First-principles data

calcium oxide (CaO), uniaxial strain ε = +3% along [110] | rigid-ion Morse (force field) | E_strained − E_unstrained 5.179 meV atom⁻¹ | uniaxial stress (tension positive) 4.073 GPa
In2GaAlAs3P in Cm | PBEsol | theoretical energy band gap 0.45 eV
Ti6Nb2CN in Fm-3m | r2SCAN | D_calc 5.618 g/cm3 | mean nearest-neighbor separation 2.260 Å | unit cell dimension a 8.387 Å | mean bond length at the N site for 6-fold coordination 2.080 Å | mean bond length at the C site for 6-fold coordination 2.114 Å
TaNbVSi6 in P2 | HSE06 | theoretical energy band gap 0.00 eV
RhZnAl4 in I41/amd | PBEsol | K0 100 GPa
AlB4N5 in Imm2 | PBEsol (remark: doubtful) | harmonic mean of the directional hole effective masses 0.956 m_e
In2Ga2AsSb3 in Pmm2 | TPSS (remark: doubtful: it includes the strain energy of another functional's geometry) | heat of formation -0.10 eV atom⁻¹
cubic antiperovskite Ca3SnO, uniaxial strain ∥ [111]: -4.5%, transverse dimensions constant | PBEsol | E_strained − E_unstrained 19.89 meV atom⁻¹ | uniaxial stress (tension positive) -6.655 GPa
HfPt4Se9Te in P3m1, +2.4% (0001) biaxial strain, out-of-plane dimension fixed | r2SCAN+D3(BJ) (remark: without LO-TO splitting) | highest-frequency Γ mode without LO–TO splitting 227 cm⁻¹
Cu3AsS4 in P-43m, +1% isotropic strain within the (111) plane | PET-MAD-S 1.6 (machine-learned potential) | lowest ω_opt(Γ) (< 0 if imaginary) 84.17 cm⁻¹
Pb3ZnSe3Te in R3m | r2SCAN | volume per atom 28.9 Å³ per atom
NbVO5 in P4/nmm, at 3 GPa | HSE06 | unit cell dimension a 6.704 Å | unit-cell parameter c 4.044 Å | D_calc 4.091 g/cm3 | mean nearest-neighbor separation 1.706 Å | shortest bond length from Nb to its first coordination sphere 1.752 Å | distance from Nb to its farthest first-shell neighbor 1.978 Å